First-principles data

Co2ZnGa4Ge(111) surface in P-1, #2, non-spin-polarized | r2SCAN+rVV10 | surface energy 1.22 J/m²
MgGa2SiAs4 in I-42m, (110) surface | r2SCAN+rVV10 | surface energy 0.84 J/m²